{"formula": "Zr2W3Re", "sg": "Pmma", "case": "(111) surface", "xc": "DFT-r2SCAN", "surface energy [J/m2]": 3.28}
{"formula": "CuGeAsTe", "sg": "C2/m, no. 12", "case": "(001)-oriented surface", "xc": "the study of adsorption in HSE06 (starting from r2SCAN+rVV10's structures)", "adsorption energy of COOH by HSE06 [eV]": -0.61, "adsorption energy of HCOO by HSE06 [eV]": -0.54, "adsorption energy of COOH less that of HCOO by HSE06 [eV]": -0.07}
{"formula": "MgAl₂Ta₂WN₆", "sg": "Cmcm, no. 63", "xc": "DFT-r2SCAN", "density [g/cm³]": 10.33, "energy above competing phases [meV/atom]": 73, "cohesive energy [eV/atom]": 6.41}
{"formula": "V₇FeB₈", "sg": "Pmm2, no. 25", "xc": "DFT-r2SCAN", "density [g/cm³]": 5.83, "energy above competing phases [meV/atom]": 34, "cohesive energy [eV/atom]": 6.24, "states at Fermi level [per eV per atom]": 0.30}
{"formula": "La₆Zn₂O₆Te₂Se₃", "sg": "I4̄m2, no. 119", "xc": "HSEsol", "magnetic moment [μB/atom]": 0.00}
{"formula": "Cu₃Re₂O₉", "sg": "P1̄, no. 2", "xc": "DFT-r2SCAN", "volume [Å³/atom]": 14.4}
{"formula": "CaHf₁₅C₈N₈", "sg": "Pm, no. 6", "xc": "DFT (LDA)", "shear modulus [GPa]": 204, "Young's modulus [GPa]": 488}
{"formula": "tristrontium tungstate (Sr₃WO₆)", "sg": "Cc, no. 9", "case": "(010)-oriented surface", "xc": "DFT-r2SCAN", "surface energy [J/m2]": 0.93}